Simulation summary

[PBE0] monoclinic hafnium(IV) oxide, Sc-for-Hf substitution complexed with a N-for-O substitution (remark: N_O–Sc_Hf(+3) has rearranged away from the named sites): (2+/3+) defect level above the top of the valence band = 1.88 eV